With r²SCAN with HSE06 band edges, we obtain for interstitial O in K2TeO3 (space group P-3) (in the growth limit that most favours this defect) (remark: further charges may be stable) a formation energy with the Fermi level at midgap of 0.69 eV.
Calculations on the H interstitial in CsTmZnTe3 (space group Cmcm) (in the growth limit that most favours this defect) with r²SCAN+rVV10 with HSE06 band edges (remark: further charges may be stable) yield a formation energy with the Fermi level at midgap of 1.93 eV.